When NaNbS<sub>6</sub> (Cc) is calculated with r²SCAN+rVV10, the volume per atom is 20.9 A^3/atom.
We ran r²SCAN on Ba<sub>4</sub>O<sub>16</sub>TeW<sub>3</sub> (P-4) and found that its bulk modulus B is 63 GPa.